Simulation summary

crystal & space group & system & theory & remark & result \\
\hline
bulk BAs (F-43m) in which 1.56% of the boron sites are occupied by silicon (impurity density 5.7×10²⁰ cm⁻³) & - & neutral dopants in a periodic supercell, undoped r2SCAN lattice parameters, without SOC & HSE06 on r²SCAN geometries & not checked against measurements & carrier group velocity at the Fermi surface divided by that of the pristine host band, corrected for the array's zone folding 0.99; spectral weight of the unfolded band at the Fermi surface 95 %; Si contribution to the band at the Fermi level 3.2 %; site-projected band weight at the Fermi surface (replaced atom, before doping) 0.7 % \\
α-cristobalite SiO2(101) surface with 4.9 single silanol groups per nm² & - & Al atom (in C4H10AlO3; bonded to O and C, and to 2 O of the surface) of the adsorbed product of the step O-AlEt2* + O3 → O-AlEt(OOOEt)* (earlier: AlEt3 monomer binds at O-H and loses Et as C2H6), adsorption density 0.61 nm⁻² & PBEsol ΔSCF on r²SCAN+rVV10 geometries & its lab check passed, but had no case like this; its calibration, in a metal, may not carry over; the product may have lower forms & Al 2p3/2 binding energy (referenced to the vacuum level of the adsorbate-free surface, calibrated to one measured line) 79.27 eV \\
zinc-blende ZnS & F-43m & N on S's site & r2SCAN & this charge state isn't settled & nearest-neighbour N–Zn distance, charge state 0 1.97 Å; off-center displacement of N (charge state 0) 0.10 Å \\
Si & - & Se_Si–Ni_i center, charge +1, spin 1/2, about Cs symmetry, nucleus: Se with 1 Ni at 2.43 Å and 4 Si at 2.46 to 2.68 Å, part of the defect, 2.49 Å from the atom with the most spin & PBEsol on HSE06 geometries & probably depends on the cell's size & spin-up minus spin-down electron count in the atom's Voronoi cell 0.051 electrons \\
molybdenum silicide (Mo5Si3) & I4/mcm, #140 & W5Si3 prototype, [110] tensile loading, all other stresses zero & r2SCAN & - & small-strain Young's modulus 383 GPa \\
cleavage of AlCl3* into AlCl2* and Cl* on Al/Cu-terminated η2-CuAl(001) (setting with b shortest and a longest) & - & - & rev-vdW-DF2 & this method missed its lab check & activation energy from the adsorbed reactant 0.56 eV; TS energy vs. gas-phase reactant -1.65 eV \\
regular hafnium–oxygen bond near the interface of HfO2 on germanium(001) & - & 1.8 Å into the amorphous HfO2 from interface 1, the upper (001) face of Ge against HfO2, total charge 0, reaction: among the atoms of Hf-O + HF, a step that breaks O-Hf, O-Hf, O-Hf, O-Hf, Hf-O and O-H and forms O-Hf and O-H & HISS & one path at one site in one model; a more direct path may be much lower; not checked against measurements & forward reaction barrier 1.84 eV; reverse activation energy 2.54 eV \\
Ir(111) slab, initially bare, with O surface coverage of 15.7 atoms per square nanometre & - & removal of one surface atom as IrO(g), periodic surface cell, 0.76 nm² in area & rev-vdW-DF2//r²SCAN+rVV10 & not checked against measurements; a rebuilt layer, which a real surface needn't reach; an upper bound & removal energy at the easiest site found, with any ligands taken from the surface 6.44 eV \\